DFT results

Ru [P63/mmc], Mo-F pair (Mo on Ru's site and F off-centre on a vacant Ru site), 96-site supercell by r²SCAN → Mo–F separation in the most stable configuration found 2.08 angstrom
saddle point of the gas-phase MoF5 + (CH3)2NNH2 → Mo(CH3N(CH3)NH)F4 + HF protolysis step, doublet reaction channel by ωB97X-D3(BJ) → d(Mo–F) of the breaking bond 2.21 angstrom, MBO(Mo–F) for the breaking bond 0.40, d(H–N) of the breaking bond 1.33 angstrom, MBO(H–N) for the breaking bond 0.36, r(Mo–N) for the bond being formed 2.09 angstrom, MBO(Mo···N) for the bond being formed 1.20